Computed values

- YTaAs (I4/mmm), +1.5% biaxial strain in the (001) plane: r2SCAN+SOC electronic density of states near the Fermi level (within about 0.2 eV) 0.592 states/eV per atom, strain energy 7.537 meV per atom, ⟨σ$_{∥}$⟩ (tension positive) 3.817 GPa
- hexagonal YNi$_{3}$Cu$_{2}$ (P6/mmm), +1.5% biaxial strain in the (0001) plane: r²SCAN electronic density of states near the Fermi level (within about 0.2 eV) 0.678 states/eV per atom, strain energy 5.004 meV per atom, ⟨σ$_{∥}$⟩ (tension positive) 3.808 GPa